At the PBEsol level, monoclinic Cd4BeSe2Te3 (Cm, no. 8) (-1% uniaxial strain parallel to [001]) shows a calculated smallest valence-to-conduction band gap at the same k-point of 0.667 eV. According to PBE0, Pb2ZrTiO6 (P4/mmm) (on the lattice of Ba2ZrTiO6) has a calculated smallest valence-to-conduction band gap at the same k-point of 3.599 eV.